{"formula": "amorphous La2Si2O7", "case": "reaction Si-O + NH3 → Si-NH2 + H-O of one molecule with one Si-O bond, at one 1.64 Å bond picked for a low product, with the attacked Si bonded to 4 O, and the leaving O to 1 Si and 2 La at angles of 86° and 165° to the bond, in the product", "xc": "r²SCAN+rVV10", "remark": "a learned potential made the glass; other bonds change too", "separation between the Si under attack and the departing O [angstrom]": 3.76, "Si(attacked)–N(molecule) distance [angstrom]": 1.76, "distance d(N–H) between the molecule's N and the H being transferred [angstrom]": 3.57, "interatomic distance between the departing O and the migrating H [angstrom]": 0.98}